DFT results

Task: estimate the r²SCAN result for monoclinic Li1 Ni1 Pa1 S3 in #11.
Answer: electron effective mass along the b axis 7.7 m_0, a-axis electron effective mass 8.2 m_0 and electron effective mass perpendicular to the ab plane 18 m_0

Q: What does r²SCAN give for AcBi2O4At in P4/mmm?
A: The effective mass of conduction electrons within the a–b plane is 0.13 m_0 and the electron effective mass along [001] is 0.70 m_0.

Task: estimate the r²SCAN+U result for orthorhombic Cr$_2$O$_5$ (dichromium pentoxide) in #19.
Answer: electron effective mass along [001] 5.4 m_0, a-axis electron effective mass 5.8 m_0 and electron effective mass along the b axis 7.8 m_0

Task: estimate the r²SCAN result for Li6Ge2O7 in P21/c.
Answer: electron effective mass along a direction 15° from [10$\bar{1}$] 0.55 m_0, electron effective mass along the b axis 0.56 m_0 and electron effective mass along a direction 25° from [101] 0.60 m_0

Task: estimate the r²SCAN result for tetragonal Na$_3$VS$_4$ (sodium tetrathiovanadate) in #114.
Answer: effective mass of conduction electrons within the a–b plane 3.2 m_0 and electron effective mass along [001] 5.5 m_0

Q: What does r²SCAN+rVV10 give for rhombohedral cesium germanium chloride in #160?
A: The effective mass of conduction electrons within the a–b plane is 0.55 m_0 and the electron effective mass along [001] is 0.55 m_0.

Q: What does r²SCAN+rVV10 give for Cs6Br3ClF2 in C2/m?
A: The electron effective mass along a direction 5° from the reciprocal axis c* is 0.41 m_0 and the effective mass of electrons in the plane perpendicular to that direction is 0.40 m_0.

Task: estimate the r²SCAN+rVV10 result for triclinic C$_{36}$H$_{42}$O$_2$ in #2.
Answer: electron effective mass along the b axis 1.0 m_0 and effective electron mass at 7° to the c direction 16 m_0

Q: What does r²SCAN+rVV10 give for rhombohedral Br6 Hg1 In2 Zr1 in #146?
A: The effective mass of conduction electrons within the a–b plane is 6.4 m_0 and the electron effective mass along [001] is 3.8 m_0.

Task: estimate the r²SCAN+rVV10 result for orthorhombic ordered Sn$_{0.5}$Ge$_{0.5}$S in #31.
Answer: electron effective mass along [001] 0.30 m_0, a-axis electron effective mass 0.43 m_0 and electron effective mass along the b axis 0.56 m_0

Q: What does r²SCAN+rVV10 give for C12H15ClO3 in P21?
A: The electron effective mass along the b axis is 3.6 m_0, the effective mass of conduction electrons along a direction inclined 3° to the reciprocal lattice vector a* is 7.3 m_0 and the effective electron mass at 3° to the c direction is 42 m_0.

Task: estimate the r²SCAN result for monoclinic Ag1 Ca2 Cs3 F9 in #12.
Answer: effective mass of conduction electrons along a direction inclined 14° to the reciprocal lattice vector a* 29 m_0

Task: estimate the r²SCAN result for rhombohedral Mg1 O6 Rh1 Y2 in #146.
Answer: effective mass of conduction electrons within the a–b plane 4.9 m_0 and electron effective mass along [001] 9.2 m_0

Q: What does r²SCAN give for monoclinic Ag1 Be1 F3 in #15?
A: The electron effective mass along a direction 2° from [10$\bar{1}$] is 0.71 m_0 and the effective mass of electrons in the plane perpendicular to that direction is 0.64 m_0.

Q: What does r²SCAN give for monoclinic ordered Cs$_{0.2}$Rb$_{0.8}$F in #12?
A: The effective mass of electrons at an angle of 18° to the crystallographic a axis is 0.48 m_0 and the effective mass of electrons in the plane perpendicular to that direction is 0.47 m_0.

Task: estimate the r²SCAN+rVV10 result for rhombohedral ordered GeTe$_{0.875}$Se$_{0.125}$ in #160.
Answer: effective mass of conduction electrons within the a–b plane 0.48 m_0 and electron effective mass along [001] 0.098 m_0

Task: estimate the r²SCAN+U+rVV10 result for K2AgVCl6 in I4/m.
Answer: effective mass of conduction electrons within the a–b plane 17 m_0

Q: What does r²SCAN give for monoclinic K2 O4 Tc1 in #12?
A: The electron effective mass along a direction 11° from the reciprocal axis c* is 23 m_0, the electron effective mass along the b axis is 27 m_0 and the effective mass of electrons at an angle of 11° to the crystallographic a axis is 34 m_0.

Task: estimate the r²SCAN result for Ba(O2)3 in C2/c.
Answer: electron effective mass along the b axis 2.2 m_0 and a-axis electron effective mass 6.1 m_0

Task: estimate the r²SCAN+U+rVV10 result for FrKMnCl4 in P21/m.
Answer: electron effective mass along a direction 16° from [10$\bar{1}$] 0.51 m_0 and effective mass of electrons in the plane perpendicular to that direction 0.44 m_0

Q: What does r²SCAN give for LiCdInF6 in P42nm?
A: The effective mass of conduction electrons within the a–b plane is 0.56 m_0 and the electron effective mass along [001] is 0.52 m_0.

Q: What does r²SCAN+rVV10 give for triclinic C$_7$H$_{14}$N$_2$O$_4$ in #2?
A: The effective electron mass along a direction 13° from [010] is 3.1 m_0 and the electron effective mass along a direction 14° from [101] is 6.9 m_0.

Task: estimate the r²SCAN+rVV10 result for rhombohedral Cl2 Se1 Sn2 in #166.
Answer: effective mass of conduction electrons within the a–b plane 0.24 m_0 and electron effective mass along [001] 1.5 m_0

Q: What does r²SCAN give for orthorhombic Ba1 Fe1 N2 in #64?
A: The a-axis electron effective mass is 1.7 m_0, the electron effective mass along [001] is 2.5 m_0 and the electron effective mass along the b axis is 5.5 m_0.